{"formula": "monoclinic InGaAl2N4", "sg": "Pm, monoclinic", "case": "+1.5% strain along [100], no Poisson relaxation", "xc": "PBEsol", "lowest optical phonon at the zone centre (negative if imaginary) [cm⁻¹]": 116.2, "mean electronic relative permittivity": 5.733, "long-wavelength refractive index (mean over directions)": 2.394}
{"formula": "hexagonal CdSiS2", "sg": "P-6m2, hexagonal", "xc": "rSCAN", "remark": "doubtful: it includes the strain energy of another functional's geometry", "formation energy [eV/atom]": -0.18}
{"formula": "orthorhombic YScInN3", "sg": "Imm2, orthorhombic", "xc": "WC", "electron effective mass [m_e]": 0.37}
{"formula": "trigonal In2MoO6", "sg": "P-31m, trigonal", "xc": "PBEsol", "static dielectric constant": 41.0}